DFT results

N_O–Ca_Hf in monoclinic HfO2 (#14) (charge +1, spin 1, on the O site with 3 Hf at a mean 2.08 Å, about C1 symmetry, nucleus: Hf with 7 O at 2.03 to 2.36 Å, 3.13 Å from the atom with the most spin) was studied in DD-PBE0 on HSE06 geometries (remark: the isotropic part lacks core polarization), where its isotropic component of the ¹⁷⁷Hf hyperfine tensor equals 12.7 MHz and its ¹⁷⁷Hf dipolar HFC A_dip (A∥ = A_iso + 2A_dip) equals 1.70 MHz.